DFT results

HSE06 predicts that orthorhombic PrScO3 (remark: 4f levels left out) has a theoretical smallest direct band-gap energy E_g,dir of 6.10 eV. In experiments on it, the band gap is 4.74 eV.
HSE06 predicts that AlNbO3 (P-6m2) has a theoretical smallest direct band-gap energy E_g,dir of 2.62 eV and a theoretical band gap with SOC of 2.19 eV.
HSE06 predicts that PbGa2O5 (Cmcm, orthorhombic) has a theoretical smallest direct band-gap energy E_g,dir of 2.58 eV, a density of 7.14 g cm⁻³ and a formation energy with respect to competing phases of 86 meV per atom.
r²SCAN predicts that MgHf2CoNi2Sb2As (P3m1, trigonal) has a theoretical smallest direct band-gap energy E_g,dir of 0.87 eV.
HSE06 predicts that CsKSn2O3 (R-3m) has a theoretical smallest direct band-gap energy E_g,dir of 1.49 eV.
HSE06 gives Sn2Ge (Pnna, orthorhombic) a theoretical smallest direct band-gap energy E_g,dir of 1.34 eV.
HSE06 gives Cs3Rb6Tl3Re12Te29Se (R3, rhombohedral) a theoretical smallest direct band-gap energy E_g,dir of 1.80 eV.
HSE06 predicts that CdTe2 (Pa-3, cubic) has a theoretical smallest direct band-gap energy E_g,dir of 1.29 eV.
HSE06 predicts that CuCd3AlTe5 (P1) has a theoretical smallest direct band-gap energy E_g,dir of 1.70 eV.
HSE06 gives BeH2 (Cmce, orthorhombic) a theoretical smallest direct band-gap energy E_g,dir of 4.81 eV.
HSE06 gives Li3Cu3As2S8 (P-4, tetragonal) a theoretical smallest direct band-gap energy E_g,dir of 1.84 eV.
HSE06 gives Hg2SiSe4 (I-4, tetragonal) a theoretical smallest direct band-gap energy E_g,dir of 1.73 eV.
HSE06 predicts that Ag4AsSe4I (I-4, tetragonal) has a theoretical smallest direct band-gap energy E_g,dir of 1.23 eV and a theoretical band gap with SOC of 1.02 eV.
HSE06 predicts that Cd2InSbS2 (Imm2, orthorhombic) has a theoretical smallest direct band-gap energy E_g,dir of 0.87 eV, a theoretical band gap with SOC of 0.83 eV, a density of 5.08 g cm⁻³ and a formation energy with respect to competing phases of 62 meV per atom.
HSE06 gives NiF2 (Pbcn, orthorhombic) a theoretical smallest direct band-gap energy E_g,dir of 6.16 eV, a density of 4.84 g cm⁻³ and a formation energy with respect to competing phases of 14 meV per atom. Experimentally, NiF2 (P42/mnm) has a band gap of 9.0 eV and a density of 4.814 g/cm³ (298 K, X-ray lattice constants).
r2SCAN+U gives LuBiTi2O7 (Ima2, orthorhombic) a theoretical smallest direct band-gap energy E_g,dir of 3.08 eV.
HSE06 predicts that AgInGa2As2S2 (Pmc2_1, orthorhombic) has a theoretical smallest direct band-gap energy E_g,dir of 1.25 eV, a theoretical band gap with SOC of 1.21 eV, a density of 5.02 g cm⁻³ and a formation energy with respect to competing phases of 18 meV per atom.
HSE06 gives wurtzite BeTe a theoretical smallest direct band-gap energy E_g,dir of 3.53 eV. Experimentally, BeTe (zinc blende, F-43m) has a smallest direct gap of 4.1 eV (300 K, optical reflection).
r2SCAN+rVV10 predicts that LiAgAl2Te4 (I-4, tetragonal) has a theoretical smallest direct band-gap energy E_g,dir of 2.40 eV.
HSE06 predicts that RuSi2Se2 (P2_1/c, monoclinic) has a theoretical smallest direct band-gap energy E_g,dir of 1.55 eV.
HSE06 gives Zn3(PO4)2 (C2) a theoretical smallest direct band-gap energy E_g,dir of 5.18 eV, a density of 3.69 g cm⁻³ and a formation energy with respect to competing phases of 48 meV per atom. Experiment gives Zn3(PO4)2 (monoclinic) a density of 4 g/cm³ (288 K).
HSEsol predicts that IrAlSi6 (R-3, rhombohedral) has a theoretical smallest direct band-gap energy E_g,dir of 1.41 eV, a density of 5.07 g cm⁻³ and a formation energy with respect to competing phases of 54 meV per atom.
r2SCAN+U predicts that BiMnAuO5 (Pbam, orthorhombic) has a theoretical smallest direct band-gap energy E_g,dir of 1.13 eV and a theoretical band gap with SOC of 1.09 eV.
HSE06 predicts that Li2GaGeO3N (Pmn2_1, orthorhombic) has a theoretical smallest direct band-gap energy E_g,dir of 3.45 eV, a density of 4.22 g cm⁻³ and a formation energy with respect to competing phases of 102 meV per atom.